First-principles data

a B monomer on bare GaN(10-10) was studied in rev-vdW-DF2 (remark: not checked against measurements; the adatom is metastable, as it's lower once it enters or rearranges the surface), where its adatom adsorption energy E_ads (gas-phase atom as zero, negative if bound) equals -4.862 eV.